| Crystal | Space group | Functional | Remark | Result |
|---|---|---|---|---|
| Ru2NiCo | R-3m | PET-OMat-S (machine-learned potential) | - | elastic stiffness coefficient c44 118.4 GPa; isotropic Poisson ratio (VRH) 0.262; aggregate compressional wave velocity VP 6.066 km s⁻¹; S-wave velocity of the polycrystalline material 3.445 km s⁻¹; Debye characteristic temperature from elastic data 492.1 K |
| Ge₂Si₅C₅ | Cm | r2SCAN+D3(BJ) | - | formation enthalpy 0.6 eV per atom |
| Mn₃Pt | Pm3̄m | MACE-MPA-0 (machine-learned potential) | not the ground state | aggregate compressional wave velocity VP 4.647 km s⁻¹; S-wave velocity of the polycrystalline material 2.686 km s⁻¹; Debye characteristic temperature from elastic data 373.1 K |
| CdHgS₂ | R3m | PBE | - | mean atomic volume 27 Å³/atom |